Calculated properties

| Crystal | Space group | Case | Functional | Remark | Result |
|---|---|---|---|---|---|
| amorphous phase of In-Ga-Zn-O with 1:3:2 cation stoichiometry | - | Zn atom (bonded to 3 O; 3.34 Å from the defect) at an O vacancy (charge +2; the missing O was bonded to 2 In, 1 Ga and 1 Zn; nearest metals Zn at 2.2 Å, In at 2.3 Å, In at 2.3 Å, Ga at 2.9 Å and Ga at 3.2 Å) | LAK on r²SCAN geometries | such values missed their lab check; a learned potential made the glass | ⁶⁷Zn NQCC (C_Q) 46.6 MHz |
| an adlayer of RhCp on Rh(100) | - | 1.16 nm² cell | rev-vdW-DF2 | - | φ (coverage 3.4 nm⁻²) 3.76 eV; average net Bader charge on each adsorbate at 3.4 nm^-2 -0.02 e |
| amorphous In-Zn-O with In:Zn = 1:1 | - | O atom (neighbours Zn at 2.00 Å (which has 4 O), In at 2.12 Å (6 O), In at 2.13 Å (3 O), In at 2.25 Å (6 O); 3.93 Å from the defect) at an O vacancy holding one H (charge 0; as H on metal; the missing O was bonded to 2 In and 1 Zn; nearest metals Zn at 1.9 Å, In at 2.1 Å, In at 2.9 Å, In at 3.2 Å and In at 3.4 Å) | r2SCAN | a learned potential made the glass; it may ionize in a larger cell; this form is never the stable one in HSE06 | s-channel spin population in the atom's projector augmented-wave sphere 0.005 electrons; p-orbital spin population in the atom's PAW sphere 0.041 electrons |
| BaTiO3 (barium titanate) | P4mm | (001) face, tetragonal perovskite structure, 16.5 Å slab, relaxed in the 1×1 cell, cut between atomic planes 1.97 Å apart, with O outermost on one side and Ba on the other, on the side cut with Ba outermost, for the Ba atom 0.03 Å below the outermost atom | r2SCAN | in r2SCAN the structure is unstable, or nearly so, even before it's strained; may depend on the slab's thickness | outward displacement from the ideal bulk position -0.22 angstrom; lateral atomic relaxation from the bulk-truncated position 0.00 angstrom; q_Bader 1.52 e; minimum Ba-O distance 2.753 angstrom |
| clean Pd(111) single-crystal surface | - | ordered monolayer of the thiol C10H5F17S (R-SH → RS* + ½ H2, R = 1H,1H,2H,2H-perfluorodecyl), 3.81 molecules per nm², 1 per cell | optB88-vdW on rev-vdW-DF2 geometries | not checked against measurements; r2SCAN+rVV10's magnetism here may be an artefact | SAM formation energy per molecule vs the unfunctionalized surface and gas-phase precursor (negative if exothermic) -2.57 eV |
| bixbyite yttrium oxide | - | N_{O}, net spin 1 μB at charge +2 and 0 μB at charge +1 | r2SCAN | one charge is never the lowest (negative U); the spin is unsure; the host also self-traps holes; such energies were too low in their lab check | vertical absorption energy for exciting a valence band electron to the defect at charge +2 2.44 eV |
| rhombohedral YOF | R-3m | Ag on Y's site | DD-RSH-CAM | this charge state isn't settled | minimum Ag–O interatomic distance in charge state +3 1.93 angstrom; off-center displacement of Ag (charge state +3) 0.96 angstrom |
| CH2CH2OH(ads) on CH2CHCH2-precovered Ir(111) with a CH2CHCH2 areal density of 2.9 × 10^14 cm⁻² | - | 1.03 nm² cell | r²SCAN+rVV10//rev-vdW-DF2 | the same calculation in rev-vdW-DF2 missed its lab check on clean surfaces | formation energy E_f with respect to gaseous CH4, H2O and H2 1.56 eV; coverage-induced change in adsorption energy from the clean surface (positive if weaker) 0.45 eV |
| α-alumina | R-3c | Na_{Al}, charge 0, spin 1, about C1 symmetry, nucleus: Na with 6 O at 2.04 to 2.24 Å, part of the defect, 2.1 Å from the atom with the most spin | DD-PBE0 on HSE06 geometries | - | CQ(²³Na) -5.94 MHz; spin density integrated over the atom's Voronoi cell 0.028 electrons |
| clean Ni(111) single-crystal surface | - | ordered monolayer of the carboxylic acid C7HF5O2 (R-COOH → RCOO* + ½ H2, R = pentafluorophenyl), 3.21 molecules per nm², 2 per cell | optB88-vdW on rev-vdW-DF2 geometries | not checked against measurements; uncertain by about 0.2 μB | adsorbate-induced shift in the spin moment of the FM slab 0.1 μB per molecule |
| gaseous GeCl3(SMe) | - | name: trichloro(methanethiolato)germane | binary-encounter-Bethe (BEB) theory on G0W0 levels//ωB97X-D3(BJ) | not checked against measurements | total electron-impact ionization cross section at 100 eV 18.8 Å²; total electron-impact ionization cross section at 200 eV 14.4 Å²; total electron-impact ionization cross section at 500 eV 8.14 Å²; total electron-impact ionization cross section at 1000 eV 4.86 Å² |
| triply Ge-backbonded Ge dangling-bond defect with additional Cl close to where Al2O3 meets the (001) face of germanium | - | 0.3 Å into the Ge from interface 1, the upper (001) face of Ge against Al2O3 | HISS | one site in one model; includes a wider rearrangement of the stack; the site was built around H, so may be tight; a lower structure may be missing; the passivant also bonds to other atoms; not checked against measurements | passivation energy relative to Cl2 molecules (negative if exothermic) with the Fermi level at Ge midgap 0.14 eV; defect passivation energy with HCl as the reactant and 1/2 H2 as the byproduct (Fermi energy at the center of the germanium bandgap, negative if exothermic) 1.16 eV |
| MgZn7Se8 | F-43m | Ta on Zn's site, an ordered alloy, on the 4b site with 4 Se neighbours at a mean 2.47 Å | r2SCAN | - | minimum Ta–Se interatomic distance in charge state +3 2.41 angstrom; off-center displacement of Ta (charge state +3) 0.04 angstrom; minimum Ta–Se interatomic distance in charge state +2 2.48 angstrom; off-center displacement of Ta (charge state +2) 0.04 angstrom; minimum Ta–Se interatomic distance in charge state +1 2.55 angstrom; off-center displacement of Ta (charge state +1) 0.01 angstrom |
| elementary step SiHBr3* + * → SiHBr2* + Br* on W(110) | - | - | rev-vdW-DF2 | this method missed its lab check; it probably has a faster way to split | transition-state energy relative to the adsorbed reactant 0.03 eV; apparent activation energy relative to the gas-phase reactant -0.90 eV |
| polar orthorhombic (Pca21) HfO2 with Sr on 3.12% of the cation sites and W on 3.12% of the cation sites | - | stress-free, one quasi-random Hf30SrWO64 cell | r2SCAN | not checked against measurements | average ion-clamped dielectric constant ε∞ 4.75 |
| oxygen vacancy in amorphous In–Mg–O (In:Mg = 5:1) | - | 20 sampled sites that can trap electrons, Fermi level at the conduction band minimum | HISS | a learned potential made the glass; not checked against measurements | fraction of sites with thermodynamically stable charge state +2 70 %; fraction of sites with thermodynamically stable charge state 0 30 % |
| gas-phase dissociation Mg(OH)(acac) → Mg(acac) + OH | - | acac: acetylacetonato | B2GP-PLYP-D3(BJ)//ωB97X-D3(BJ) | not checked against measurements | dissociation energy at 0 K 4.88 eV |
| O interstitial near the o-Hf0.5Zr0.5O2(100)/a-SiO2 interface | - | 0.4 Å into the orthorhombic Hf0.5Zr0.5O2 from interface 1, bonded to 1 Hf + 2 O at charge +2, bonded to 1 Hf + 1 Si + 1 Zr at charge -2 | HSE06 | one site in one model; the defect moves or rebonds away from this site; its depth differs with its charge; this method missed its lab check | spacing of the (q/q−1) and (q+1/q) charge transition levels, U_eff = ε(q/q−1) − ε(q+1/q), at q = +1 0.06 eV; spacing of the (q/q−1) and (q+1/q) charge transition levels, U_eff = ε(q/q−1) − ε(q+1/q), at q = 0 1.17 eV |
| Sc in place of one Si atom 4.4 Å below the Si-terminated tetragonal MoSi2(112) surface | - | - | r²SCAN+rVV10 on rescaled rev-vdW-DF2 geometries | the same calculation in rev-vdW-DF2 missed its lab check on pure metals | Sc_Si defect formation energy with chemical potentials from solid Sc and solid Si 0.91 eV |
| surface step Ru(p-cymene)(1,3-chd)* → Ru(cyclo[C(CH(CH2)(CH3))CHCHC(CH3)CHCH])(1,3-chd)* + H* on CO-precovered Ru(10-15) (5.9 CO nm⁻²) | - | 1.69 nm² cell, chd: 1,3-cyclohexadiene, cymene: p-cymene | RPBE//rev-vdW-DF2 | - | transition-state energy relative to that on the clean surface, both referenced to the gas phase 3.50 eV |
| YAl3N4 | Cm | Ni_{i}, an ordered alloy, in the growth that favours it most, with chemical potentials relative to the elements of 0 eV for Ni | r²SCAN with HSE06 band edges | a lower state may be missing; not checked against measurements | formation energy E_f of the defect with charge -1 for a Fermi level at the top of the valence band 6.11 eV; formation energy E_f of the defect with charge -2 for a Fermi level at the top of the valence band 9.33 eV |
| AlSb (F-43m) with O on 1.56% of the Sb sites (2.7×10²⁰ cm⁻³) | - | periodic array of neutral dopants, at the undoped r2SCAN+rVV10 lattice, site symmetry 3m, no spin-orbit coupling | r2SCAN | not checked against measurements | dopant scattering strength for electrons 0.02 eV from the band edge at scattering vector 1.02 Å⁻¹, as rms matrix element times cell volume 100 eV Å³ |
| Ce-substituted rutile GeO$_{2}$ (P42/mnm) ([Ce] = 7.5×10²⁰ cm⁻³, 2.08% of Ge sites) | - | periodic array of neutral dopants, at the undoped r2SCAN lattice, site symmetry mmm, no spin-orbit coupling | LAK on r²SCAN geometries | not checked against measurements; another form is close in energy, and other methods may prefer it | calculated mean energy of the Ce f level in the gap (above the valence band edge) 2.66 eV; calculated bottom of the Ce f level in the gap (above the valence band edge) 2.66 eV; calculated top of the Ce f level in the gap (above the valence band edge) 2.66 eV; filling of the Ce f level in the gap 0.0 %; share on Ce of the Ce f level in the gap 99 % |
| bare NiAl(110) | - | ordered monolayer of the carboxylic acid C8H8O2 (R-COOH → RCOO* + ½ H2, R = benzyl) | BEEF-vdW on rev-vdW-DF2 geometries | not checked against measurements; a small difference, which magnifies errors | ΔE per added molecule (3.46 → 4.33 molecules/nm², ΔE < 0 favorable) -1.2 eV |